Simulation summary

We ran r2SCAN+rVV10 on rhombohedral perovskite CsGeBr₃ and found that its total magnetic moment per atom is 0.00 Bohr magnetons per atom.